First-principles data

[DFT-r2SCAN] Sr3Ga2Ge3 in Cmcm: formation energy = -0.57 eV/atom